At the PBEsol with a finer k-mesh on r2SCAN+rVV10 geometries level, a zero-bias MIM junction of FE Hf0.5Zr0.5O2(001) (Pca2_1) with Rh(111) on both sides (8 cation layers thick, ordered alloy, fcc Rh strained to match the film, abrupt interfaces, single domain, polarization relative to cubic fluorite) (remark: the same calculation in r2SCAN+rVV10 missed its lab check; the electrode is strained by up to 5.4%; includes any change in the interface's bonding) shows a change in electron Schottky barrier height on polarization reversal (P away from minus toward the electrode) of -0.23 eV. At the r2SCAN+rVV10 level, the (010) 180° domain wall in orthorhombic Pca21 Hf0.125Zr0.875O2 (continuous tetragonal order, polar layers lined up across the wall, single disorder realization, 216 sites) shows an a-axis lattice parameter (single domain) of 5.265 Å, a lattice constant b (of a single domain) of 5.056 Å and a unit-cell parameter c in the single-domain state of 5.078 Å. At the transition-state theory with Eckart tunneling on PBE0-D3(BJ)//ωB97X-D3(BJ) level, the gas-phase silylation RuCp2 + SiH4 → Ru(SiH3)Cp + CpH (remark: not checked against measurements; in ωB97M-V at 300 °C it's limited by the products' separation, so only an upper bound) shows a log10 of the high-pressure-limit rate constant (cm³ molecule⁻¹ s⁻¹) at 100 °C of -50.6, a log10 of the high-pressure-limit rate constant (cm³ molecule⁻¹ s⁻¹) at 200 °C of -41.0, a log10 of the high-pressure-limit rate constant (cm³ molecule⁻¹ s⁻¹) at 300 °C of -34.7 and a log10 of the high-pressure-limit rate constant (cm³ molecule⁻¹ s⁻¹) at 400 °C of -30.4. According to r2SCAN+SOC + Boltzmann transport with a constant relaxation time, BaZn2Si2 in I4/mmm (r2SCAN structure) (remark: the same calculation in r2SCAN missed its lab check on Hall coefficients for a constant mean free path; a component's sign depends on the scattering that is assumed) has an ordinary R_H (B ∥ a, B → 0, 295 K) of 5.81 ×10⁻¹⁰ m³/C, a low-field ordinary R_H (295 K, H ∥ c) of -1.66 ×10⁻¹⁰ m³/C and an orientationally averaged weak-field ordinary Hall coefficient at 295 K of 3.32 ×10⁻¹⁰ m³/C. At the HSE06-D3//r2SCAN+rVV10 level, AlMe2Cl adsorbed on GaN(0001), with three Cl for every four top Ga atoms (coverage 0.95 per nm², reacted: split into AlCH3Cl2 (with Cl from the surface, unbound) and CH3 (on Ga), 1 Al-C bond opened) (remark: not checked against measurements; the slab has an unscreened polarization field; counts from the monomer, though the vapour can be largely dimers; other products may be lower) shows a reactive adsorption energy E_ads vs. gas-phase adsorbate (more negative = stronger binding) of -0.98 eV. According to r2SCAN + Boltzmann transport with a constant relaxation time, calcium iridium silicide (CaIr3Si7) in #167 (r2SCAN-optimized geometry) (remark: this method missed its lab check on Hall coefficients for a constant mean free path) has an ordinary R_H (B ∥ a, B → 0, 295 K) of 4.61 ×10⁻¹⁰ m³/C, a low-field ordinary R_H (295 K, H ∥ c) of 8.14 ×10⁻¹⁰ m³/C and an orientationally averaged weak-field ordinary Hall coefficient at 295 K of 5.79 ×10⁻¹⁰ m³/C. According to r²SCAN, substitutional Sn on the Ti site in amorphous Ti42Si8N50 (sample mean, one value per site) (remark: a learned potential made the glass) has a Bader charge on the Sn atom of 1.29 e, a Bader volume of Sn of 16.2 Å3, a magnetic moment on Sn of 0.0 μB and a NN distance around Sn of 2.09 Å. According to HSE, F on C's site next to a vacancy of C in 4H-SiC in P63mc (4H polytype, charge +2, spin 1/2, on the quasi-cubic site of C and the quasi-cubic site of C, about C1 symmetry, nucleus: F with 2 Si at 1.88 to 1.90 Å, part of the defect, 3.73 Å from the atom with the most spin) (remark: rough, as it's sensitive to the k-mesh; in a test radical the isotropic part was over 25% off the all-electron value) has a ¹⁹F isotropic hyperfine interaction A_iso of -35.2 MHz and a ¹⁹F dipolar hyperfine coupling T (A∥ = A_iso + 2T) of 1.43 MHz. At the r2SCAN+rVV10 level, a 5-atom Cu cluster on bare bixbyite In2O3(111) (most stable configuration found, no reaction with the surface) (remark: this method missed its lab check) shows a cluster binding energy per atom vs. separated adatoms on the surface (positive = bound) of 0.17 eV, an energy to remove one atom from the cluster as an isolated adatom of 0.20 eV, a ΔE per atom relative to bulk metal of 1.11 eV and an energy released per atom on forming the adsorbed cluster from free gas-phase atoms (positive if exothermic) of 3.02 eV. According to HSE, a N substitutional on O in indium gallium zinc oxide (InGaZnO4) in #10 (ordered-cation model, O site with local environment Ga×2, Zn×2, mean 2.03 Å, N↑ − N↓ equivalent to 1 μB at q = 0 and 0 μB at q = -1) (remark: such energies were too low in their lab check) has an E_opt (vertical), electron photoionization to the conduction band from charge -1 of 1.91 eV and an E_em^vert (h⁺ capture, initial q = -1) of 1.11 eV. At the r²SCAN level, hafnium oxide (HfO2) in #14 (monoclinic baddeleyite phase, a < b < c, β = 100°, [010] tension, all other stress components relaxed) shows an elastic strain energy per atom under a tensile strain of 1% of 1.0 meV per atom, an elastic strain energy per atom under a tensile strain of 2.5% of 6.5 meV per atom, an elastic strain energy per atom under a tensile strain of 5% of 26.0 meV per atom, an elastic strain energy per atom under a tensile strain of 7.5% of 57.8 meV per atom, an elastic strain energy per atom under a tensile strain of 8.8% of 77.8 meV per atom and an elastic strain energy per atom under a tensile strain of 10% of 100.0 meV per atom. At the rev-vdW-DF2//r2SCAN+rVV10 level, the reaction O-H* + Hf(OtBu)4 → O-Hf(OtBu)3* + tBuOH (first ligand exchange) on hydroxyl-covered α-Al2O3(0001) surface bearing 15.3 bridging OH groups nm⁻² (surface cell area 1.37 nm²) (remark: not checked against measurements) shows an adsorption energy of the reactant before it reacts (negative values mean binding) of -1.45 eV, a reaction energy from separated reactants to separated products of -1.18 eV, a reaction energy at the most stable site found, from separated reactants to separated products of -1.62 eV, a reaction energy from separated reactants to adsorbed products, before desorption of -1.64 eV and a product desorption energy of 0.46 eV. According to RPBE, titanium at the coincidence-site-lattice interface between iridium (111) and titanium-terminated TiN(111) (A = 1.02 nm² per solute, coincidence lattice of 16:13 surface meshes, azimuthal rotation 13.9°, TiN strained by 0.8% and 0.8%) (remark: the same calculation in r2SCAN missed its lab check; an idealized interface, with no sites tried inside the TiN; the conductor would break within itself first) has a change in ideal work of separation per segregant atom, Rice-Wang thermodynamic model, segregant on the TiN fracture surface (negative if embrittling) of 3.19 eV. According to scalar-relativistic PBE0, a two-atom system of uncharged N and Ir in free space (lowest electronic state found, classical scattering, repulsive part of the potential, vs. center-of-mass energy) (remark: not checked against measurements) has a transport cross section at 100 eV of 2.61 Å², a transport cross section at 300 eV of 1.67 Å², a transport cross section at 1000 eV of 0.882 Å² and a transport cross section at 3000 eV of 0.422 Å². According to r2SCAN with HSE06 band edges, a Hf substitutional on Cd in zinc-blende CdS in #216 (chemical potentials referenced to the elemental phases) (remark: not checked against measurements) has an energy of defect formation with the Fermi level at the gap centre of -2.25 eV and a favored charge state for the Fermi level at the gap center of 2 e. According to r2SCAN on HSE06 geometries, interstitial Fe in zinc-blende SiGe in F-43m (an ordered alloy, charge 0, spin 1, about Td symmetry) has a total iron spin population of 2.17 electrons, a total germanium spin population of -0.21 electrons and a total silicon spin population of 0.05 electrons.